SnGeSi4 (space group Imm2) by SevenNet-l3i5 (machine-learned potential) (remark: without LO-TO splitting) -> highest zone-center phonon frequency 431 cm-1
TaNbP2 (space group Pc) by GGA-PBEsol (remark: without LO-TO splitting) -> highest zone-center phonon frequency 416 cm-1